{"formula": "HfWO4", "sg": "P4/mmm", "case": "(101) surface, 8.6 Å film", "xc": "PBEsol", "mean nearest-neighbor separation [Å]": 2.064, "film thickness measured between the outermost atomic centers [Å]": 7.515, "minimum interatomic distance [Å]": 1.952}
{"formula": "Sc2Se3 (scandium(III) selenide)", "sg": "#62", "case": "(010) slab, 5.7 Å film", "xc": "PBE", "mean nearest-neighbor separation [Å]": 2.615, "film thickness measured between the outermost atomic centers [Å]": 6.342, "minimum interatomic distance [Å]": 2.538}
{"formula": "SnInAg2", "case": "slab cut parallel to the (010) plane, about 10 Å thick (on the ordered crystal's own axes), with Au for the outermost In", "xc": "PBEsol", "mean nearest-neighbor separation [Å]": 2.775, "out-of-plane distance between the outermost atoms [Å]": 7.806, "substituent–host NN distance in the slab [Å]": 2.745}
{"formula": "Ga3As2Sb(010) surface", "sg": "#44", "case": "12.4 Å film", "xc": "PBEsol", "mean nearest-neighbor separation [Å]": 2.483, "film thickness measured between the outermost atomic centers [Å]": 10.81, "minimum interatomic distance [Å]": 2.455}
{"formula": "SnSTe", "sg": "#156", "case": "2D form, 2 layers", "xc": "r2SCAN+D3(BJ)", "mean nearest-neighbor separation [Å]": 2.727, "out-of-plane distance between the outermost atoms [Å]": 9.289, "average interlayer spacing [Å]": 5.918}
{"formula": "Cu3Ni2(001) surface", "sg": "#12", "case": "12.0 Å film", "xc": "PBE", "mean nearest-neighbor separation [Å]": 2.469, "film thickness measured between the outermost atomic centers [Å]": 10.98, "minimum interatomic distance [Å]": 2.413}
{"formula": "Ta3CN2", "sg": "Amm2", "case": "(010) surface, 18.3 Å film", "xc": "PBEsol", "mean nearest-neighbor separation [Å]": 2.064, "film thickness measured between the outermost atomic centers [Å]": 17.34, "minimum interatomic distance [Å]": 1.976}
{"formula": "TaMoC2", "sg": "P-6m2", "case": "(11-20) surface, 5.9 Å film", "xc": "LDA", "mean nearest-neighbor separation [Å]": 2.066, "film thickness measured between the outermost atomic centers [Å]": 4.305, "minimum interatomic distance [Å]": 1.984}
{"formula": "AgLi3(110) surface", "sg": "#225", "case": "9.1 Å film", "xc": "PBEsol", "mean nearest-neighbor separation [Å]": 2.745, "film thickness measured between the outermost atomic centers [Å]": 7.447, "minimum interatomic distance [Å]": 2.709}
{"formula": "GaP (gallium phosphide)", "case": "slab cut parallel to the (10-10) plane, about 10 Å thick, with As for the outermost P", "xc": "PBEsol", "mean nearest-neighbor separation [Å]": 2.346, "out-of-plane distance between the outermost atoms [Å]": 8.517, "substituent–host NN distance in the slab [Å]": 2.350}
{"formula": "L10 FeNi(110) surface", "sg": "#123", "case": "10.5 Å film", "xc": "PBEsol", "mean nearest-neighbor separation [Å]": 2.446, "film thickness measured between the outermost atomic centers [Å]": 8.715, "minimum interatomic distance [Å]": 2.423}
{"formula": "SrGeMoO6(11-20) surface", "sg": "#149", "case": "7.7 Å film", "xc": "PBE", "mean nearest-neighbor separation [Å]": 1.898, "film thickness measured between the outermost atomic centers [Å]": 7.398, "minimum interatomic distance [Å]": 1.713}
{"formula": "marcasite-type ruthenium ditelluride(100) surface", "case": "8.0 Å film", "xc": "PBE", "mean nearest-neighbor separation [Å]": 2.575, "film thickness measured between the outermost atomic centers [Å]": 7.648, "minimum interatomic distance [Å]": 2.532}
{"formula": "cubic Ag2O", "sg": "Pn-3m", "case": "(111) surface, 5.4 Å film", "xc": "PBEsol", "mean nearest-neighbor separation [Å]": 2.045, "film thickness measured between the outermost atomic centers [Å]": 4.172, "minimum interatomic distance [Å]": 2.017}
{"formula": "SnCu3(0001) surface", "sg": "#194", "case": "8.5 Å film", "xc": "PBEsol", "mean nearest-neighbor separation [Å]": 2.608, "film thickness measured between the outermost atomic centers [Å]": 6.744, "minimum interatomic distance [Å]": 2.562}
{"formula": "HfZrCN", "sg": "P3m1", "case": "(11-20) surface, 8.0 Å film", "xc": "PBEsol", "mean nearest-neighbor separation [Å]": 2.167, "film thickness measured between the outermost atomic centers [Å]": 6.339, "minimum interatomic distance [Å]": 2.077}